DFT results

LiLuBr2Cl2 (No. 13), gap: HSE06, wavelength: 589, thickness: 500
functional: r2SCAN+rVV10 with independent particles and HSE06's gap, at long wavelengths
long-wavelength refractive index (IPA): 1.83
static birefringence Δn (IPA): 0.061

BaAlH5 (No. 33), gap: G0W0, wavelength: 589, thickness: 500
functional: r2SCAN with independent particles and G0W0's gap, at long wavelengths
long-wavelength refractive index (IPA): 1.94
static birefringence Δn (IPA): 0.010

BaIn2Se4 (No. 125), gap: HSE06, wavelength: 589, thickness: 500
functional: r2SCAN with independent particles and HSE06's gap, at long wavelengths
long-wavelength refractive index (IPA): 2.39
static birefringence Δn (IPA): 0.171

arsenic trioxide (No. 43), gap: HSE06, wavelength: 589, thickness: 500
functional: r2SCAN+rVV10 with independent particles and HSE06's gap, at long wavelengths
long-wavelength refractive index (IPA): 1.94
static birefringence Δn (IPA): 0.087
observed: As2O3 (claudetite, P21/c): size of the birefringence = 0.14 (greatest minus least index); As2O3 (isotropic, octahedral form, Fd-3m): refractive index = 1.755 (at 589 nm, made by sublimation)

tribarium silicate (No. 140), gap: G0W0, wavelength: 589, thickness: 500
functional: r2SCAN with independent particles and G0W0's gap, at long wavelengths
long-wavelength refractive index (IPA): 1.81
static birefringence Δn (IPA): 0.008

Ca2CoH5 (No. 107), gap: HSE06, wavelength: 589, thickness: 500
functional: r2SCAN with independent particles and HSE06's gap, at long wavelengths
long-wavelength refractive index (IPA): 2.46
static birefringence Δn (IPA): 0.395

monoclinic dysprosium oxide (No. 12), gap: HSE06, wavelength: 589, thickness: 500
functional: PBE with independent particles and HSE06's gap, at long wavelengths
long-wavelength refractive index (IPA): 2.00
static birefringence Δn (IPA): 0.040
observed: refractive index = 2.035 (B-type, at 589 nm, only one index listed)

La2SeS2 (No. 62), gap: G0W0, wavelength: 589, thickness: 500
functional: r2SCAN with independent particles and G0W0's gap, at long wavelengths
long-wavelength refractive index (IPA): 2.58
static birefringence Δn (IPA): 0.034

Cs2SiH2Br4 (No. 139), gap: G0W0, wavelength: 589, thickness: 500
functional: r2SCAN+rVV10 with independent particles and G0W0's gap, at long wavelengths
long-wavelength refractive index (IPA): 1.63
static birefringence Δn (IPA): 0.083

K13Fe4O17 (P-1), gap: HSE06, wavelength: 589, thickness: 500
functional: r2SCAN+U with independent particles and HSE06's gap, at long wavelengths
long-wavelength refractive index (IPA): 1.82
static birefringence Δn (IPA): 0.080

chromium arsenate (No. 109), gap: HSE06, wavelength: 589, thickness: 500
functional: r2SCAN with independent particles and HSE06's gap, at long wavelengths
long-wavelength refractive index (IPA): 2.14
static birefringence Δn (IPA): 0.165

Na3Mn2O5 (No. 2), gap: HSE06, wavelength: 589, thickness: 500
functional: r2SCAN+U with independent particles and HSE06's gap, at long wavelengths
long-wavelength refractive index (IPA): 2.15
static birefringence Δn (IPA): 0.123

rubidium tetrafluoroborate (No. 141), gap: HSE06, wavelength: 280, thickness: 500
functional: r2SCAN with independent particles and HSE06's gap, at long wavelengths
long-wavelength refractive index (IPA): 1.37
static birefringence Δn (IPA): 0.000
observed: RbBF4 (Pnma): refractive index = 1.333 (at 589 nm)

MnFeO2 (No. 12), gap: own, wavelength: 589, thickness: 500
functional: r2SCAN+U with independent particles and r2SCAN+U's gap, at long wavelengths
long-wavelength refractive index (IPA): 2.21
static birefringence Δn (IPA): 0.026

ErS2 (No. 14), gap: HSE06, wavelength: 589, thickness: 500
functional: PBE with independent particles and HSE06's gap, at long wavelengths
long-wavelength refractive index (IPA): 3.03
static birefringence Δn (IPA): 0.522

Li5Fe3O8 (No. 22), gap: HSE06, wavelength: 589, thickness: 500
functional: r2SCAN+U with independent particles and HSE06's gap, at long wavelengths
long-wavelength refractive index (IPA): 2.42
static birefringence Δn (IPA): 0.048

LuBiO3 (No. 62), gap: HSE06, wavelength: 589, thickness: 500
functional: r2SCAN with independent particles and HSE06's gap, at long wavelengths
long-wavelength refractive index (IPA): 2.28
static birefringence Δn (IPA): 0.064

ottemannite tin sesquisulfide, gap: HSE06, wavelength: 589, thickness: 500
functional: r2SCAN+rVV10 with independent particles and HSE06's gap, at long wavelengths
long-wavelength refractive index (IPA): 2.94
static birefringence Δn (IPA): 0.048

Ca5Fe3O8 (F222), gap: HSE06, wavelength: 589, thickness: 500
functional: r2SCAN+U with independent particles and HSE06's gap, at long wavelengths
long-wavelength refractive index (IPA): 1.96
static birefringence Δn (IPA): 0.014

Ra3Dy4O9 (No. 155), gap: HSE06, wavelength: 589, thickness: 500
functional: PBE with independent particles and HSE06's gap, at long wavelengths
long-wavelength refractive index (IPA): 2.01
static birefringence Δn (IPA): 0.050

lead selenide (No. 63), gap: HSE06, wavelength: 589, thickness: 500
functional: r2SCAN+rVV10 with independent particles and HSE06's gap, at long wavelengths
long-wavelength refractive index (IPA): 3.85
static birefringence Δn (IPA): 0.654
observed: PbSe (Fm-3m): refractive index = 4.6 (at 3000 nm)

beta-tellurium trioxide, gap: HSE06, wavelength: 589, thickness: 500
functional: r2SCAN with independent particles and HSE06's gap, at long wavelengths
long-wavelength refractive index (IPA): 2.07
static birefringence Δn (IPA): 0.023

La3Cu3Sb4 (No. 220), gap: HSE06, wavelength: 589, thickness: 500
functional: r2SCAN with independent particles and HSE06's gap, at long wavelengths
long-wavelength refractive index (IPA): 4.53
static birefringence Δn (IPA): 0.000

BaAl4Te7 (Pmn21), gap: HSE06, wavelength: 450, thickness: 500
functional: r2SCAN+rVV10 with independent particles and HSE06's gap, at long wavelengths
long-wavelength refractive index (IPA): 2.66
static birefringence Δn (IPA): 0.082